First-principles data

Calculations on Pd$_{6}$Ta$_{7}$ [R$\bar{3}$m] (keeping the Ta$_{7}$Ni$_{6}$ lattice) with r2SCAN yield a bulk modulus B$_{0}$ of 418 GPa.
With SevenNet-0 (machine-learned potential), we obtain for YIn3AlN5 [R3m] a bulk modulus B$_{0}$ of 118 GPa.
Calculations on ordered Mg$_{0.75}$Zn$_{0.25}$O [Cmmm] with r2SCAN yield a bulk modulus B$_{0}$ of 173 GPa.
With PET-OMat-S (machine-learned potential), we obtain for Ni$_{7}$Cr [P4/mmm] a bulk modulus B$_{0}$ of 191 GPa.
Calculations on Pt$_{5}$Co$_{3}$ [P4/mmm] with PBEsol yield a bulk modulus B$_{0}$ of 261 GPa.
With r2SCAN, we obtain for Rh$_{2}$NbZr$_{2}$ [Immm] (keeping the Zr$_{2}$NbCo$_{2}$ lattice) a bulk modulus B$_{0}$ of 264 GPa.
With PET-OMat-S (machine-learned potential), we obtain for TaHfSiGe [P2$_{1}$/m] a bulk modulus B$_{0}$ of 147 GPa.
Calculations on AlNb$_{3}$N$_{2}$ [P6$_{3}$/mmc] with r2SCAN yield a bulk modulus B$_{0}$ of 218 GPa.
With r2SCAN+D3(BJ), we obtain for 1T-ZrSe$_{2}$ [P$\bar{3}$m1] (at 0.5 GPa) a bulk modulus B$_{0}$ of 38 GPa.
Measurements on AlNi3 (Pm-3m) find a bulk modulus of 179 GPa (from single-crystal elastic moduli). With HSE06, we obtain for AlNi$_{3}$ [I4/mmm] a bulk modulus B$_{0}$ of 193 GPa.
With PBEsol, we obtain for ZnTa$_{2}$ [Fmmm] a bulk modulus B$_{0}$ of 173 GPa.
Calculations on Ti2RuCoSb2 [R3m] with SevenNet-0 (machine-learned potential) yield a bulk modulus B$_{0}$ of 122 GPa.